First-principles data

r²SCAN predicts that the (11-20) surface of La2PTe (space group R3m) (12.7 Å film) has a calculated band gap of 0.00 eV.